Simulation summary

| Compound | Symmetry | Case | Functional | Remark | Result | measured |
|---|---|---|---|---|---|---|
| PdGa5Al3O14 | Cm | - | r2SCAN meta-GGA | - | bulk modulus 174 GPa | - |
| RbGa2TiSbO8 | P4_2/m | - | r2SCAN meta-GGA | - | volume per atom 12.0 Å^3/atom | - |
| YPdSb | Pnma | (100) slab | r²SCAN+rVV10 | - | γ_surf 1.47 J m⁻² | - |
| LaSc2O4 | Cmcm | (131) surface | r2SCAN meta-GGA | - | γ_surf 1.08 J m⁻² | - |
| NiAs-type beryllium telluride | - | - | r²SCAN+rVV10 | - | ΔH_f 0.08 eV atom⁻¹ | - |
| Cs2In2SiSe6 | I4/mcm | - | HSE06 hybrid DFT | - | computed band gap E_g 3.22 eV | - |
| Ta5S | P4/nmm | (001) slab | r²SCAN+rVV10 | - | workfunction 4.02 eV | - |
| cubic potassium tantalate | - | (100) slab | r²SCAN+rVV10 | - | γ_surf 1.13 J m⁻² | - |
| Be2GeSi7O18 | P1 | - | derived from a search for surface states (r²SCAN) | - | semi-local surface gap normalised to the bulk value, E_g,surf/E_g,bulk 89 % | - |
| weberite-type La3TaO7 | Cmcm | (101) slab | r2SCAN meta-GGA | may be polar | γ_surf 1.14 J m⁻² | - |
| Mo8Ge8Si7As | I4mm | - | r2SCAN meta-GGA | - | volume per atom 14.3 Å^3/atom | - |
| Tb4Zr2N5 | R-3m | - | r2SCAN meta-GGA | 4f moments left out | magnetization M 0.03 Bohr magnetons per atom | - |
| LiNb2S4 | R-3m | - | optB86b-vdW | - | ΔH_f -1.31 eV atom⁻¹ | - |
| PbZn(BO3)2 | P21/c | - | HSE06 hybrid DFT | - | computed smallest valence-to-conduction band separation at the same k-point 2.53 eV; computed E_g (with SOC) 2.55 eV | - |
| LaMnTi2O6 | Pmc21 | - | r2SCAN meta-GGA | - | bulk modulus 174 GPa | - |
| Pd2AlO6 | P2/m | - | r2SCAN meta-GGA | - | magnetization M 0.10 Bohr magnetons per atom | - |
| Zr13Nb3N16 | P-6m2 | - | r2SCAN meta-GGA | - | theoretical density 7.43 g/cm^3; energy relative to competing phases 45 meV per atom; cohesive energy E_c 7.10 eV atom⁻¹; electronic DOS g(E_F) 0.40 per eV per atom | - |
| Ge2VO6 | Cmmm | - | r²SCAN+U | - | ΔG_O* − ΔG_OH* 0.69 eV; ΔG_OH* 0.56 eV; absolute difference between 1.6 eV and the free energy change of the OH-to-O step 0.91 eV | - |
| CuGaAlO4 | P4_122 | - | r²SCAN+U | - | theoretical density 5.46 g/cm^3 | - |
| BeGaSiBN4 | I-4 | (101) surface | r2SCAN meta-GGA | - | γ_surf 2.74 J m⁻² | - |
| Mg5RhPd5Pb | I-4m2 | (116) surface | r2SCAN meta-GGA | - | workfunction 4.17 eV | - |
| Sr2Ru2O7 | Fd-3m | - | r2SCAN meta-GGA | - | ΔH_f -1.89 eV atom⁻¹ | - |
| Ag2Mg7SnTe10 | P2 | - | r²SCAN+rVV10 | - | magnetization M 0.00 Bohr magnetons per atom | - |
| Cu2Fe2Mo3O12 | Pbcn | - | r²SCAN+U | - | theoretical density 4.11 g/cm^3; energy relative to competing phases 52 meV per atom | - |
| ZrNi4Cd | F-43m | - | r2SCAN meta-GGA | - | magnetization M 0.00 Bohr magnetons per atom | - |
| ilmenite CdSnO3 | R-3 | - | HSE06 hybrid DFT | - | computed band gap E_g 2.84 eV | band gap 3.07 eV (ilmenite) |
| barium stannate | R-3 | - | r2SCAN meta-GGA | - | computed band gap E_g 3.47 eV | BaSnO3 (perovskite, Pm-3m): band gap 3.1 eV |
| KHf7TaC2N8 | Pm | NSP calculation | r2SCAN meta-GGA | - | ΔH_f -1.56 eV atom⁻¹ | - |
| Ag2CrVSe4 | Cm | - | r²SCAN+rVV10 | - | volume per atom 20.8 Å^3/atom | - |
| Ge(SeO3)2 | Pa-3 | - | r²SCAN+rVV10 | - | ΔH_f -1.18 eV atom⁻¹ | - |
| BaSn2As2 | R-3m | (0001) surface | r²SCAN+rVV10 | - | γ_surf 0.35 J m⁻² | - |
| Hf3Zr4TaC4N4 | P6_3/mmc | (0001) slab | r2SCAN meta-GGA | - | γ_surf 2.91 J m⁻² | - |